Calculated properties

(112̄0) Rh₇B₃ surface (space group P6₃mc)
functional: r2SCAN
surface energy σ: 2.3 J/m^2

Ba3In (space group Pnma), (100) surface
functional: r2SCAN
remark: perhaps lowered by a distortion
surface energy σ: 0.4 J/m^2

(101̄3) Ge₂Te₃ surface (space group P3̄1m)
functional: r2SCAN
surface energy σ: 0.1 J/m^2

(101̄4) Hf₅N₄ surface (space group R3̄m)
functional: r2SCAN
surface energy σ: 2.1 J/m^2

P4S3 (space group Pnma), (011) surface
functional: r2SCAN+rVV10
surface energy σ: 0.1 J/m^2

(301) Ag₅Zn₄ surface (space group I4/mmm)
functional: r2SCAN
surface energy σ: 0.9 J/m^2

(113̄) double perovskite Gd₂ZnTiO₆ surface
functional: r2SCAN
surface energy σ: 1.3 J/m^2

Rb2SiP2 (space group Ibam), (010) surface
functional: r2SCAN+rVV10
surface energy σ: 0.3 J/m^2